Calculated properties

With r2SCAN+rVV10, we obtain for monoclinic ScNbO4 (010) on tetragonal BaS3 (001) an ideal work of separation of 0.559 J/m2, a minimum interfacial distance of 2.62 angstrom and an interface dipole potential of -0.174 eV.

With r2SCAN+rVV10, we obtain for cubic NaCl (110) on cubic CeO2 (110) an ideal work of separation of 0.969 J/m2, a minimum interfacial distance of 2.36 angstrom and an interface dipole potential of 1.86 eV.

Calculations on W (110) bonded to MgGa2O4 (001) with r2SCAN+rVV10 (remark: this method failed a lab check: a work of adhesion's change between two substrates) yield an ideal work of separation of 1.36 J/m2, an adhesion energy W_ad (capped at twice the metal's surface energy) of 1.36 J/m2 and a Young contact angle θ_Y of 131 degrees.

With r2SCAN+rVV10, we obtain for P4/nmm PbBrF(001) on Fm-3m PbTe(100) an ideal work of separation of 0.239 J/m2, a minimum interfacial distance of 3.48 angstrom and an interface dipole potential of -0.255 eV.

Calculations on Fm-3m SrF2(111) on P63/mmc GaS(0001) with r2SCAN+rVV10 yield an ideal work of separation of 0.219 J/m2, a minimum interfacial distance of 3.03 angstrom and an interface dipole potential of -0.0455 eV.

Calculations on cubic NaBr (100) on orthorhombic GeSe (100) with r2SCAN+rVV10 yield an ideal work of separation of 0.249 J/m2, a minimum interfacial distance of 3.43 angstrom and an interface dipole potential of -0.0393 eV.

Calculations on I41/amd Mo2N(100) on Pnma SrHfO3(010), fit 3 with r2SCAN+rVV10 (remark: this method failed a lab check: work of separation) yield an ideal work of separation of 2.48 J/m2.

Calculations on Pnnm Pd2B(110) on P21/c HfO2(11-1) with r2SCAN+rVV10 (remark: this method failed a lab check: work of separation) yield an ideal work of separation of 0.963 J/m2.

With r2SCAN+rVV10, we obtain for La (001) bonded to YOF (0001) (remark: this method failed a lab check: a work of adhesion's change between two substrates) an ideal work of separation of 0.640 J/m2, an adhesion energy W_ad (capped at twice the metal's surface energy) of 0.639 J/m2 and a Young contact angle θ_Y of 104 degrees.

With r2SCAN+rVV10, we obtain for Fm-3m AgCl(100) on C2/c Bi2Se3O10(100) an ideal work of separation of 0.354 J/m2, a minimum interfacial distance of 2.40 angstrom and an interface dipole potential of -0.235 eV.

Calculations on fcc Pt (111) on cubic BaMoO3 (111), lattice match 2 with r2SCAN+rVV10 yield an ideal work of separation of 4.01 J/m2, a minimum interfacial distance of 2.56 angstrom and a work function of Pt minus that of BaMoO3 of 1.77 eV.

Calculations on Cmcm SrSn(010) on Pnma Nb2C(100) with r2SCAN+rVV10 yield an ideal work of separation of 2.06 J/m2, a minimum interfacial distance of 2.83 angstrom and a work function of SrSn minus that of Nb2C of -1.31 eV.

Calculations on Pm-3m LaPb3(110) on F-43m VFeSb(110) with r2SCAN+rVV10 (remark: this method failed a lab check: work of separation) yield an ideal work of separation of 1.87 J/m2.

Calculations on orthorhombic InVO4 (010) on tetragonal BaAl2Te4 (100) with r2SCAN+rVV10 yield an ideal work of separation of 1.02 J/m2, a minimum interfacial distance of 1.79 angstrom and an interface dipole potential of 1.63 eV.

Calculations on orthorhombic FeAl6 (111) on cubic LaTe (100) with r2SCAN+rVV10 yield an ideal work of separation of 1.37 J/m2, a minimum interfacial distance of 2.86 angstrom and a work function of FeAl6 minus that of LaTe of 1.60 eV.

Calculations on PbFCl-type NdOCl (001) on tetragonal Bi2O2Se (103) with r2SCAN+rVV10 yield an ideal work of separation of 0.515 J/m2, a minimum interfacial distance of 2.83 angstrom and an interface dipole potential of 0.570 eV.

With r2SCAN+rVV10, we obtain for hexagonal Tm (10-10) on cubic ScF3 (100) (remark: this method failed a lab check: work of separation) an ideal work of separation of 1.27 J/m2.

Calculations on α-Th (100) on cubic C (100) with r2SCAN+rVV10 (remark: this method failed a lab check: work of separation) yield an ideal work of separation of 4.66 J/m2.

With r2SCAN+rVV10, we obtain for fcc Pt (110) on perovskite CaSnO3 (010), lattice match 4 (remark: this method failed a lab check: work of separation) an ideal work of separation of 2.01 J/m2.

With r2SCAN+rVV10, we obtain for fcc Cu (110) on hexagonal LiO (11-20) (remark: this method failed a lab check: work of separation) an ideal work of separation of 2.01 J/m2.

Calculations on orthorhombic LiB3O5 (100) on cubic LaAlO3 (110) with r2SCAN+rVV10 yield an ideal work of separation of 1.53 J/m2, a minimum interfacial distance of 1.44 angstrom and an interface dipole potential of 0.146 eV.

Calculations on trigonal MgI2 (0001) on cubic GeTe (111) with r2SCAN+rVV10 yield an ideal work of separation of 0.251 J/m2, a minimum interfacial distance of 3.64 angstrom and an interface dipole potential of -0.386 eV.

With r2SCAN+rVV10, we obtain for P-6m2 MoP(10-11) on P-3m1 MgCl2(0001) (remark: this method failed a lab check: work of separation) an ideal work of separation of 0.337 J/m2.

With r2SCAN+rVV10, we obtain for tetragonal Hf2Si (001) on B1 NaI (100) (remark: this method failed a lab check: work of separation) an ideal work of separation of 0.706 J/m2.